BaCu$_{6}$Ge$_{2}$S$_{8}$ (space group No. 57), fluorine-on-sulfur substitution (F$_{\mathrm{S}}$), 4d position, fractional coordinates 0.42, 0.77, 0.25 / r2SCAN with HSE06 band edges / transition level above valence band (+1/-1) 1.10 eV / transition level below conduction band (+1/-1) 0.99 eV